DFT results

Formula	Case	Theory	Remark	Shortest Ru–Ru bond length [angstrom]	Longest Ru–Ru bond [angstrom]	Distance from surface Ru to the bonded Si atom of the adsorbate [angstrom]
adsorbate-free Ru (0001) facet	surface Ru atom (bonded to 9 Ru, and to Si of the adsorbate; level with the adsorbate-free surface's top heavy atom; one of 2 alike) beside intact adsorbed SiCl2, coverage 0.99 per nm²	r²SCAN+rVV10	at best metastable, as a reacted form is lower	2.60	2.82	2.34